Computed values

We ran r2SCAN on CoAl [Pm-3m] (under a constant hydrostatic tension of 2 GPa, in tension along [111], other stresses relaxed, stress and strain counted from the hydrostatic state) (remark: run without spin, though a magnetic state lies lower at the highest stress) and found that its enthalpy change ΔH at a tensile strain of 30% is 494.4 meV per atom and its enthalpy change ΔH at a tensile strain of 32.5% is 544.0 meV per atom.